Calculations on a (100) film of TiAu (about 14 Å thick, with Pt for the outermost Au) with vdW-DF yield a density of states N(E) averaged over approximately EF ± 0.2 eV of 1.330 states/eV per atom, a spin polarisation of the electronic states near the Fermi level of 1.44 % and a maximum local spin moment of 0.616 μ_B.